According to B1WC, In2BiSbS2 in Cm (remark: doubtful: it includes the strain energy of another functional's geometry) has a ΔH_mix relative to InSbS (C2/m) and InBiS (C2/m) of 0.381 meV/atom.